Calculated properties

HfTl₂MgTe₄ (P4₂/mcm) by vdW-DF2 → density of states within about 0.4 eV of the Fermi level 0.427 states/eV per atom, energy relative to the I-42m order 109.4 meV/atom
Al₂PtW₄Nb (Pm) by HSE06 hybrid DFT → formation energy -0.09 eV per atom